Task: estimate the HSE06 result for AgCuZn2 (I-4m2, tetragonal).
Answer: density of states within about 0.2 eV of the Fermi energy 0.203 states/eV per atom and mean Fermi velocity ⟨vF⟩ 13.85 10⁵ m/s